Simulation summary

- beta-Si3N4, Ti-vacancy pair (Ti_Si–V_N), charge -3, spin 1, on the N site with 3 Si at a mean 1.74 Å, about Cs symmetry: DD-PBE0 on HSE06 geometries (remark: the ground state is unsure) net spin on all the N atoms 0.32 electrons, net spin on all the Si atoms 0.39 electrons, net spin on all the Ti atoms 1.29 electrons